Calculated properties

## amorphous InGaZnO4, In atom (neighbours O at 2.07, 2.14, 2.20, 2.24, 2.40 and 2.51 Å; H at 2.13 Å; nearest metal In at 3.21 Å; 2.13 Å from the defect) at interstitial H (charge 0; as H on metal; nearest metals Zn at 1.7 Å, In at 2.1 Å, In at 2.7 Å, In at 3.1 Å and Ga at 3.3 Å)
r2SCAN results
remark: a learned potential made the glass; the structure isn't a minimum in HSE06; this form is never the stable one in HSE06
local s spin magnetization inside the PAW sphere: -0.006 electrons
p-projected spin density integrated over the atomic PAW sphere: 0.003 electrons
spin-up minus spin-down d occupation in the atom's PAW sphere: 0.010 electrons